Simulation summary

C₁₃H₁₇NO₃S₃ (space group P1̄) by r²SCAN+rVV10 => density of states effective mass for electrons 6.2 m_e, electron effective density of states (Nc) at 300 K 3.9e+20 cm^-3, energy distance from the lowest conduction band to the next 0.00 eV, hole density-of-states effective mass 17 m_e, effective DOS Nv (T = 300 K) 1.8e+21 cm^-3, energy separation between the two highest valence bands 0.13 eV
CaPt2GaAl (space group I-4m2) by r²SCAN => calculated Eg^SOC 0.00 eV
Ba₂LuO₄ (space group I4/mmm) by r²SCAN => magnetisation μ0M 0.095 T, spin polarization at the Fermi level -96 %
Br₇Ga₃Th (space group Cm) by r²SCAN+rVV10 => average QTAIM atomic volume of Ga 27.3 Å^3, average QTAIM atomic volume of Th 21.4 Å^3, average QTAIM atomic volume of Br 36.7 Å^3
Pd₂Sc₂Y (space group P4/mbm) by r²SCAN => CIE 1976 lightness 76, a* value -1, b* value 10, CIELAB chroma C* 10
CaCoO₆Si₂ (space group C2/c) by r²SCAN+U => net magnetic moment μ 0.0 Bohr magnetons per atom
CaMg2Al9 (space group R-3m) by r²SCAN => G 28.0 GPa, modulus of elasticity in tension 73.8 GPa, Poisson's ratio 0.32, crystal density 2.42 g/cm3, inverse volume compressibility 67.6 GPa, universal elastic anisotropy index 0.15
LaPt₂Y₃ (space group Pmc2₁) by r²SCAN => La 5d partial density of states at the Fermi level per eV per La atom 1.12, La 4f partial density of states at the Fermi level per eV per La atom 0.092, Y 4d partial density of states at the Fermi level per eV per Y atom 0.87, Pt 5d partial density of states at the Fermi level per eV per Pt atom 0.13
Ag₂AuCa₆ (space group Immm) by r²SCAN => Drude plasma energy ħΩ_p 2.58 eV, √⟨v_F²⟩ 3.06 ×10⁵ m/s, ρλ 24.6 ×10⁻¹⁶ Ω m², minimum unscreened plasma frequency 2.55 eV, ωp,max 2.60 eV, best-axis ρλ 24.4 ×10⁻¹⁶ Ω m²
Y5PtAg2 (space group Pbam) by r²SCAN => absorptive part of the interband relative permittivity at 3 eV 8.2, absorptive part of the interband relative permittivity at 5 eV 6.0
CFe₆N (space group R3̄) by r²SCAN => ρλ product along the least favorable axis 11.2 ×10⁻¹⁶ Ω m², transport spin polarisation -3 %
AuGa₈Zn₂ (space group C2/m) by r²SCAN => calculated Eg 0.0 eV
Mg₄Zn₅ (space group I4/mmm) by r²SCAN => CIE 1976 lightness 94, a* value -1, b* value 0.00, CIELAB chroma C* 1
cubic double perovskite CrNbO₆Sr₂ by r²SCAN+U => slope of Eg versus pressure -22.4 meV/GPa, calculated bandgap volume deformation potential αV 4.03 eV, calculated dE_g^dir/d ln V 3.44 eV, d ln μ/d ln V of the magnetic moment μ 0.23, inverse volume compressibility 180 GPa
IrPdZr₄ (space group Cmmm) by r²SCAN => E_f -0.6 eV/atom
Lu₆O₁₂Ru (space group R3̄) by r²SCAN => Lu 5d partial density of states at the Fermi level per eV per Lu atom 0.037, Lu 4f partial density of states at the Fermi level per eV per Lu atom 0.15, Ru 4d partial density of states at the Fermi level per eV per Ru atom 1.91, O 2p partial density of states at the Fermi level per eV per O atom 0.50
1T-S₂Ta by r²SCAN+rVV10 => elastic stiffness constant C11 183 GPa, elastic stiffness constant C12 37.6 GPa, elastic stiffness constant C13 11.9 GPa, elastic stiffness constant C33 48.3 GPa, elastic stiffness constant C44 15.4 GPa, elastic stiffness constant C14 -6.2 GPa
ZrTi5C6 (space group C2/m) by r²SCAN => elastic stiffness constant C11 494 GPa, elastic stiffness constant C12 132 GPa, elastic stiffness constant C13 133 GPa, elastic stiffness constant C22 495 GPa, elastic stiffness constant C23 134 GPa, elastic stiffness constant C33 495 GPa
AlAu₄Sc₂Zn (space group R3̄m) by r²SCAN => volume per atom 17 Å³ per atom
Na2HgSiS4 (space group I-4) by r²SCAN+rVV10 => calculated lowest direct bandgap 2.88 eV, calculated Eg^SOC 2.60 eV
F₈Sr₂Y (space group P1̄) by r²SCAN => density of states effective mass for electrons 22 m_e, electron effective density of states (Nc) at 300 K 2.6e+21 cm^-3, CB1–CB2 separation within the CBM spin channel 0.06 eV, hole effective mass mp* 11 m_e, hole density-of-states effective mass 14 m_e, effective DOS Nv (T = 300 K) 1.4e+21 cm^-3
C₂₀H₁₀Br₂N₂ (space group C2/c) by r²SCAN+rVV10 => per-atom electron population of the occupied Br(4p) states 5.0, Br 4p-band center vs. VBM (occupied states) -2.93 eV
InZr2Te4 (space group P2/m) by r²SCAN+rVV10 (remark: metallic, and in good metals electrons carry most of the heat) => B/G ratio 1.53, longitudinal elastic wave velocity (vl) 3.04 km s⁻¹, shear-wave speed cs 1.79 km s⁻¹, mean acoustic wave velocity 1.99 km s⁻¹, θD 184 K, minimum lattice contribution to the thermal conductivity 0.36 W/m·K
Mo₆S₈Th (space group R3̄) by r²SCAN => energy separation between the two highest valence bands 0.17 eV